PET-OMat-S+D3(BJ) (machine-learned potential) predicts that Cd3Mg3S2Te4 in Pm has a bulk modulus of 42 GPa.
DFT-PBEsol predicts that spinel cadmium aluminum oxide (P = 4 GPa) has a bulk modulus of 205 GPa.
DFT-PBEsol predicts that AgAu3Al4O8 in R-3m has a bulk modulus of 185 GPa.
DFT-HSE06 gives AgPd2Zn in P4/mmm (relaxed from Cmmm) a bulk modulus of 133 GPa.
DFT-r2SCAN gives Sc2Rh4ZnSn in R-3m a bulk modulus of 172 GPa.
PET-OMat-S (machine-learned potential) gives Pb2Si11C in Imm2 a bulk modulus of 75 GPa.
PET-OMat-S (machine-learned potential) gives Mg2Y3Al in P-3m1 (cell parameters taken from Mg2Y3In) a bulk modulus of 41 GPa.
DFT-r2SCAN predicts that Mn4PtPd2Ni3 in P4mm has a bulk modulus of 161 GPa.
DFT-r2SCAN predicts that KTlZn2P2 in P-3m1 (cell parameters taken from RbTlZn2P2) has a bulk modulus of 39 GPa.
DFT-PBEsol gives Sc4AsTe4 in C2/m a bulk modulus of 54 GPa.
DFT-r2SCAN gives TiVO4 in Pmn2_1 a bulk modulus of 80 GPa.
PET-OMat-S (machine-learned potential) gives Sc2Hf3N4 in P-3m1 a bulk modulus of 192 GPa.
DFT-r2SCAN predicts that Cd2SSe in P3m1 has a bulk modulus of 56 GPa.
DFT-r2SCAN gives Ba2Ni2Pd2Sb3 in I-4m2 (cell parameters taken from Ba2Pt2Pd2Sb3) a bulk modulus of 57 GPa.
DFT-HSE06 gives TiCdMg2 in P4/mmm (remark: doubtful: differences from other cells or methods may come from unequal k-meshes, smearings or other settings) a bulk modulus of 65 GPa.
PET-MAD-S 1.6 (machine-learned potential) predicts that Ga2AlAs2P in Imm2 has a bulk modulus of 70 GPa.
DFT-r2SCAN predicts that Cu5S in C2/m has a bulk modulus of 113 GPa.
DFT-HSE06 predicts that HfCuGa in P-62m has a bulk modulus of 136 GPa.
PET-OMat-S+D3(BJ) (machine-learned potential) predicts that LiCaH3 in Pm-3m has a bulk modulus of 52 GPa.
DFT-PBEsol gives Au4Pd4Ge in I4/mmm a bulk modulus of 174 GPa.
MACE-MPA-0+D3(BJ) (machine-learned potential) predicts that Hg2Cd4S3Se3 in P3m1 has a bulk modulus of 50 GPa.
MACE-MPA-0 (machine-learned potential) gives CaPbTe2 in P4/mmm a bulk modulus of 37 GPa.
PET-OMat-S (machine-learned potential) predicts that Ni3HgAl2 in P4/mmm has a bulk modulus of 138 GPa.
SevenNet-0 (machine-learned potential) predicts that Zr2FeCoNi2GaAl in Pmm2 has a bulk modulus of 153 GPa.